DFT results

Mg3IrZn8 (Cm, #8) / HSE06 / density of states within about 0.4 eV of the Fermi level 0.179 states/eV per atom
Mo2VO6 (P42/mnm, #136), (001) surface plane, 8.3-Å-thick slab / r2SCAN (remark: doubtful) / calculated band gap 0.00 eV
ordered In0.5Al0.5As0.5Sb0.5 (P3m1, #156), neutral antisite aluminum on the antimony sublattice, supercell size: 36 atoms / CAM-B3LYP / largest spin moment on one atom 0.002 μB
Sc5S2 (C2/c) / PBEsol / lowest optical phonon at the zone centre (negative if imaginary) 85.38 cm⁻¹
NbBSe (R-3m, #166), neutral selenium vacancy, supercell size: 24 atoms / LDA (VWN) / density of states within about 0.4 eV of the Fermi level 0.266 states/eV per atom
Ru3CoNi2Al6 (I4/mmm, #139), neutral antisite aluminum on the ruthenium sublattice (site 2 of 2), supercell size: 24 atoms, reference: pure elements / optB88-vdW (remark: doubtful: it includes the strain energy of another functional's geometry) / defect formation energy 2.21 eV
Sr2La3ScSn2O12 (R3, #146) / PBEsol (remark: doubtful) / hole mass (harmonic mean over directions) 2.957 m_e
Be2CdZn2Se5 (R3m, #160), neutral beryllium interstitial, supercell size: 40 atoms / r2SCAN / calculated widest gap near the Fermi level 0.865 eV / calculated gap between filled and empty levels 0.679 eV
Y2CoMnO6 (P21/c) / HSE12s / calculated band gap 2.94 eV
Y2NiZnO6 (R-3, #148), aluminum replacing zinc, 1 in every 4 substituted / PBEsol+DMFT / largest lasting moment of a d shell in the paramagnet 0.374 μB / largest instantaneous moment of a d shell 1.221 μB
IrCu3 (P63/mmc, #194), (10-10) surface plane, 4.5-Å-thick slab / r2SCAN / surface energy 1.65 J/m²
FeRh4Si2 (R-3m, #166), zinc replacing iron, 1 in every 4 substituted / PET-OMat-S (machine-learned potential) / substitution energy -0.74 eV
Zr3Co8Ni (Cm, #8), neutral cobalt vacancy (site 2 of 4), supercell size: 36 atoms / PBEsol (remark: doubtful: it relaxed to a cell whose proportions differ from the given one's by over 8%) / density of states within about 0.4 eV of the Fermi level 1.343 states/eV per atom / spin polarisation near the Fermi level -38.95 % / net spin moment of the cell 17.42 μB / largest spin moment on one atom 1.043 μB
BeCd2O3 (Cmc21, #36), mercury replacing cadmium, 1 in every 16 substituted / DD-RSH-CAM / calculated widest gap near the Fermi level 3.070 eV / calculated gap between filled and empty levels 3.070 eV
Gd2Au2Sn (P4/mbm, #127), (100) surface plane, 3.9-Å-thick slab / MS0 (remark: doubtful) / density of states within about 0.2 eV of the Fermi level 0.647 states/eV per atom
CaNi2SiAs (I4mm), (100) surface, 7.9 Å film / r²SCAN+rVV10 / density of states within about 0.2 eV of the Fermi level 0.551 states/eV per atom
Ba3InO (R-3m, #166), zinc replacing indium, 1 in every 7 substituted / r2SCAN / lattice constant a 7.772 Å / lattice constant c 9.539 Å / mean distance from the doped site to its 12 nearest neighbours 3.918 Å / change in volume per atom -0.242 %
12H-cadmium iodide (P-3m1, #164), two-dimensional structure, 1-layer-thick film / HSEsol / ionization potential 7.02 eV
Co3CuAl2 (P3m1, #156), (11-20) surface plane, 5.2-Å-thick slab / r2SCAN / net moment 0.81 μB per atom
Bi2InS4Cl (C2/m, #12), (010) surface plane, 9.7-Å-thick slab / HSE06 / calculated band gap 2.44 eV
GaSnTe (R-3m, #166) / LDA / lowest optical phonon at the zone centre (negative if imaginary) 34.51 cm⁻¹
MgCu5 (C2/m, #12) / PET-OMAD-S (machine-learned potential) / bulk modulus 117 GPa
Mo3Pt2N (P4132) / PBEsol / volume 13.2 Å³ per atom
iron digermanide, (100) slab, about 9 Å thick, with silicon in place of the outermost germanium / PBEsol+DMFT / calculated band gap 0.00 eV